First-principles data

Formula, Space group, System, Functional, "Mean width of the phonons, as a share of their frequency, at 400 K by the Boltzmann equation in r2SCAN [%]", Share of the lattice thermal conductivity that is tunnelling between modes at 400 K by the Boltzmann equation in r2SCAN [%]
GdInO3, P63cm, temperature: 400, Boltzmann equation in r2SCAN, 2.70, 6.60